{"compound": "hexagonal V6Ge2P", "space_group": "P-62m", "method": "r²SCAN", "volume [Å³ per atom]": 13.4}
{"compound": "tetragonal SrZnW2O8", "space_group": "I-4", "method": "PBEsol", "volume [Å³ per atom]": 12.5}
{"compound": "In4N3Sb", "space_group": "R3m", "method": "PET-MAD-S 1.6 (machine-learned potential)", "volume [Å³ per atom]": 19.8}
{"compound": "monoclinic Y10PN", "space_group": "P2/m", "method": "HISS", "volume [Å³ per atom]": 29.7}
{"compound": "tetragonal Ba4Sn3O10", "space_group": "I4/mmm", "method": "SOGGA", "volume [Å³ per atom]": 14.8}
{"compound": "monoclinic GaAl3AsP2Sb", "space_group": "Cm", "method": "GFN1-xTB (tight binding)", "volume [Å³ per atom]": 22.7}
{"compound": "monoclinic HgNO2", "space_group": "P21/c", "system": "at 3 GPa", "method": "rVV10", "volume [Å³ per atom]": 14.4}
{"compound": "tetragonal MgCuAl", "space_group": "I4mm", "method": "SCAN", "volume [Å³ per atom]": 15.5}